compound	case	method	ground-state partial charge on Cu from Bader analysis [e]	Q_Bader of Cu (final state, incl. core-hole charge) [e]
Cu(100) (clean surface)	surface Cu atom (bonded to 8 Cu, and to O of the adsorbate; 0.1 Å above the adsorbate-free surface's top heavy atom; one of 4 alike) beside intact adsorbed OH, coverage 0.99 per nm²	r2SCAN on r2SCAN+rVV10 geometries	0.16	0.63